First-principles data

crystal & symmetry & system & theory & remark & result \\
\hline
vacancy-ordered double perovskite Cs$_2$HfBr$_6$ & - & started as Fm-3m & DFT-PBEsol & - & lowest optical phonon frequency at Γ (imaginary shown as negative) 29.18 cm^-1; average ε$_∞$ 3.526; long-wavelength refractive index n$_∞$ averaged over polarisation directions 1.878; birefringence n$_∥$ − n$_⊥$ relative to the optic axis 0.000 \\
Ni$_3$InSn$_2$ & P6/mmm, no. 191 & -1.5% biaxial strain in the (0001) plane & SG4 & without LO-TO splitting & highest-frequency Γ mode without LO–TO splitting 274 cm^-1 \\
AgGa$_2$PTe$_2$ & I$\bar{4}$m2, no. 119 & - & SevenNet-0 (machine-learned potential) & without LO-TO splitting & highest-frequency Γ mode without LO–TO splitting 295 cm^-1 \\
Ta$_3$RuN$_4$ & P$\bar{3}$m1, no. 164 & on the lattice of Mo3RuN4 & DFT-PBEsol & - & bulk resistivity at room temperature 48 μΩ cm \\
Cd$_2$Sn$_2$S$_3$Se & Cm, no. 8 & - & DFT-r2SCAN & doubtful & hole effective mass (harmonic mean over directions) 0.773 m_e \\
Ca$_4$AlGa$_3$O$_{10}$ & Fmm2, no. 42 & - & DFT-r2SCAN & - & cell length a 7.871 Å; b 14.41 Å; cell length c 7.655 Å; ρ 4.258 g/cm3; average nearest-neighbor distance 1.944 Å \\
Pd$_4$ZnCuAl$_2$ & Cmmm, no. 65 & - & N12 & - & E$_{form}$ -0.7 eV/atom \\
SrAu$_2$ & Fd$\bar{3}$m, no. 227 & - & DFT-HSE06 & - & calculated band-gap energy 0.0 eV \\